Calculated properties

alpha-Al2O3 in R-3c, Cr on Al's site, charge +1, spin 1, about C1 symmetry, nucleus: Al with 6 O at 1.83 to 2.02 Å, 2.83 Å from the atom with the most spin / PBEsol on HSE06 geometries (remark: the sign means little, as η is near 1) / quadrupole coupling eQVzz/h of ²⁷Al -2.20 MHz